formula  symmetry  system  functional  remark  result
cubic Hf$_4$Rh$_4$Sb$_3$As  P-43m  -  LAK  -  directionally averaged hole effective mass (harmonic mean) 0.309 m_e
cubic Cs$_2$LiFeCl$_6$  Fm-3m  -  WC  not the ground state; doubtful  directionally averaged hole effective mass (harmonic mean) 1.140 m_e
Tl3Na6SbAs2O12  I222  -  PBEsol  doubtful  directionally averaged hole effective mass (harmonic mean) 1.463 m_e
rhombohedral Mg$_4$Ge$_3$Se$_5$Te$_2$  R3m  ε$_{biax}$ = -3% in the (0001) plane  SCAN  -  directionally averaged hole effective mass (harmonic mean) 1.055 m_e; strain energy 16.34 meV atom⁻¹; average in-plane stress (σ$_{xx}$ + σ$_{yy}$)/2 (tensile > 0) -3.950 GPa